DFT results

Task: estimate the RPBE//r²SCAN+rVV10 result for the ligand transfer O* + SiF4 → O-SiF3* + F*, which hands F to a top Ga atom (originally bonded to 3 O) on bare β-Ga2O3(010) (1.37 nm² cell) (remark: not checked against measurements; a higher saddle may lie on the way; the saddle covers only a later part of the step; the surface is metastable, as it has a lower form).
Answer: intrinsic barrier from the adsorbed state 0.07 eV and transition-state energy relative to the separated reactants -0.44 eV

Task: estimate the DFT-r2SCAN result for m-phase Hf₀.₅Zr₀.₅O₂ (P21/c) with a tin content of 6.25% of all cations (in-plane cell vectors of the polar phase's (001) plane scaled by +2% biaxial strain, own orientation of lowest energy, one special quasi-random Hf₁₅Zr₁₅Sn₂O₆₄ cell) (remark: not checked against measurements).
Answer: ε_r^S (static, mean) 18.9, static relative permittivity perpendicular to the film, strain fixed, long and twofold axes in-plane 21.6, one third of the trace of the optical dielectric tensor 4.67, lowest principal static dielectric constant at constant strain 15.7, intermediate principal clamped static permittivity ε^S 19.3 and ε_max^S (static, largest principal value) 21.7

Task: estimate the PBEsol ΔSCF on HSE06 geometries result for a Hf atom (bonded to 5 O at 2.02 to 2.17 Å and 1 H at 2.24 Å; bonded to the added H; 0.3 Å into the amorphous HfO2 from the interface) at an O vacancy with added 2 H (charge +2; 0.1 Å into the amorphous InGaZn4O7 from the interface) in a stack of all-amorphous HfO₂-on-InGaZn₄O₇ stack (remark: atoms' shifts narrowly missed their lab check; one small model of the interface; includes a wider rearrangement of the stack; the frozen core made Hf's shifts 21% too large in test molecules).
Answer: Hf 4f binding energy shift relative to the average inside the defect-free amorphous HfO₂ 0.31 eV, initial-state part of ΔE_B(Hf 4f) w.r.t. the mean E_B of interior sites in amorphous HfO₂ with the defect absent 0.42 eV and total minus initial-state Hf 4f BE shift, both measured from the mean line inside the amorphous HfO₂ with the defect absent -0.11 eV

Q: What does HISS give for O_i point defect near the interface of a-Al₂O₃ on a-InGaZnO₄ (5.3 Å into the amorphous InGaZnO4 from interface 2, bonded to 1 Ga + 1 O + 1 Zn at charge +2, bonded to 1 Ga + 2 In at charge -2) (remark: one site in one model; not converged with the cell's size; its depth differs with its charge; the same calculation in HSE06 missed its lab check)?
A: The 0/-2 trap level above the valence band edge of amorphous InGaZnO₄ is 2.40 eV.

Task: estimate the HISS result for the point defect V_Ge in zinc blende SiGe (ordered alloy, total magnetic moment 0 μB for q = 0 and 1 μB for q = -1) (remark: the same atoms are lower as another defect; a lower electronic state was found; the spin is unsure; such values missed their lab check).
Answer: structural relaxation energy of the q = 0 state from the atomic positions of the q = -1 state 0.18 eV, dimensionless Huang–Rhys coupling constant S for the defect relaxing in charge state 0 from its charge -1 geometry 17, effective mode energy in charge state 0, one-dimensional 0/-1 configuration coordinate 11 meV, structural relaxation energy of the q = -1 state from the atomic positions of the q = 0 state 0.24 eV, dimensionless Huang–Rhys coupling constant S for the defect relaxing in charge state -1 from its charge 0 geometry 20 and effective mode energy in charge state -1, one-dimensional 0/-1 configuration coordinate 12 meV

Q: What does r²SCAN+rVV10//rev-vdW-DF2 give for the reaction CH2NH* → CH2* + NH* on Ru(10-15) (remark: the same calculation in rev-vdW-DF2 missed its lab check)?
A: The activation barrier relative to the adsorbed reactant is 1.29 eV and the TS energy vs. gas-phase reactant is -1.31 eV.

Q: What does DFT-r2SCAN give for the point defect K_C in 4H-silicon carbide (2b site, CN = 4 (Si), d_avg = 1.88 Å) (remark: this charge state isn't settled)?
A: The net atomic charge of K from Bader analysis, defect charge state +3 is 0.70 e and the net atomic charge of K from Bader analysis, defect charge state 0 is 0.70 e.

Q: What does r²SCAN-D4/SMD//B3LYP-D4 give for OH⁻-induced splitting of GaF₂(H₂O)-OGa(OH)₂(H₂O) (Ga₂O₃ model cluster) at its Ga–O bond under aqueous conditions (reactants plus 3 explicit H2O, etchant conc. 1 M, hydrolysis route) (remark: this method missed its lab check; includes the metal's uptake of water; the metal may hold too few waters; forms with a further bridge, which can be much lower, were left out)?
A: The relative Gibbs energy of the pre-reactive complex (25 °C, separated reactants as zero) is -80.2 kJ mol⁻¹, the transition-state Gibbs energy with respect to the separated reactants (Ga–O scission, 25 °C) is -51.4 kJ mol⁻¹ and the Gibbs free energy change from the separated reactants to the product complex at 25 °C is -61.7 kJ mol⁻¹.